Calculated properties

Within r2SCAN+rVV10, a surface Al atom (bonded to 3 O, and to Cl of the adsorbate; 0.7 Å above the adsorbate-free surface's top heavy atom; one of 2 alike) beside reacted BCl3 (split into BCl2 (on Al and O) and Cl (on Al)) on bare α-Al2O3 (0001) substrate (surface concentration Γ = 0.73 nm⁻²) (remark: other products may be lower) is found to have a shortest Al-O bond distance of 1.74 Å, a longest Al-O bond distance of 1.86 Å and a length of the Al-Cl bond to the adsorbed species of 2.12 Å.